RuNi3CuAl5 (P4mm) (+3.6% shear strain between [100] and [001]) was studied in r2SCAN meta-GGA, where its mean distance to the closest neighbouring atom equals 2.481 Å, its shortest Al nearest-neighbour distance equals 2.458 Å and its longest Al–neighbour distance in the first coordination sphere equals 3.022 Å. Within DFT (PBEsol), rock salt TiN (Fm-3m) (under uniaxial strain of +1.6% in the [111] direction, other dimensions fixed) is found to have a mean distance to the closest neighbouring atom of 2.114 Å, a shortest Ti nearest-neighbour distance of 2.114 Å and a longest Ti–neighbour distance in the first coordination sphere of 2.114 Å. Within DFT (PBE), Sn2CaBaO6 (P4mm) (using the BaCaTi2O6 cell parameters) is found to have a mean distance to the closest neighbouring atom of 2.116 Å and a mean bond length between the Sn site and its 5 nearest neighbours of 1.987 Å. Within r2SCAN meta-GGA, TiVO3 (R3c) (+2% biaxial strain in the (10-10) plane, other dimensions held) is found to have a mean distance to the closest neighbouring atom of 1.965 Å, a shortest O nearest-neighbour distance of 1.934 Å and a longest O–neighbour distance in the first coordination sphere of 2.150 Å. MoReS2Te2 (P3m1) (+2% biaxial strain parallel to (0001), zero out-of-plane strain) was studied in PBE+D3(BJ), where its mean distance to the closest neighbouring atom equals 2.513 Å, its shortest Mo nearest-neighbour distance equals 2.426 Å and its longest Mo–neighbour distance in the first coordination sphere equals 2.715 Å. Within r2SCAN meta-GGA, WTi2Ge6 (C222) (+3% biaxial strain parallel to (001), zero out-of-plane strain) is found to have a mean distance to the closest neighbouring atom of 2.653 Å, a shortest W nearest-neighbour distance of 2.669 Å and a longest W–neighbour distance in the first coordination sphere of 2.925 Å. PtS2 (P-3m1) (+1.6% uniaxial strain along [1-100], other dimensions held) was studied in PBE+D3(BJ), where its mean distance to the closest neighbouring atom equals 2.396 Å, its shortest Pt nearest-neighbour distance equals 2.396 Å and its longest Pt–neighbour distance in the first coordination sphere equals 2.408 Å. Within DFT (PBEsol), CoAlRuTa (Pmmm) (using the TaRuIrCo cell parameters) is found to have a mean distance to the closest neighbouring atom of 2.663 Å and a mean bond length between the Al site and its 12 nearest neighbours of 2.677 Å. HfCl4 (P2/c) (under uniaxial strain of -3% in the [001] direction, other dimensions fixed) was studied in PBE+D3(BJ), where its mean distance to the closest neighbouring atom equals 2.370 Å, its shortest Hf nearest-neighbour distance equals 2.306 Å and its longest Hf–neighbour distance in the first coordination sphere equals 2.649 Å. Within r2SCAN meta-GGA, a 2D form of HfO2 is found to have a mean distance to the closest neighbouring atom of 2.100 Å, a vertical height h between the lowest and highest atoms of 1.925 Å, a unit cell dimension a of 3.233 Å and a mean bond length between the O site and its 3 nearest neighbours of 2.100 Å. ZnCdO2 (P3m1) (+1.5% biaxial strain parallel to (10-10), zero out-of-plane strain) was studied in DFT (PBEsol), where its mean distance to the closest neighbouring atom equals 2.036 Å, its shortest O nearest-neighbour distance equals 1.958 Å and its longest O–neighbour distance in the first coordination sphere equals 2.223 Å. GaScN2 (P-6m2) (using the ScAlN2 cell parameters) was studied in DFT (PBEsol), where its mean distance to the closest neighbouring atom equals 2.030 Å and its mean bond length between the Ga site and its 5 nearest neighbours equals 2.084 Å.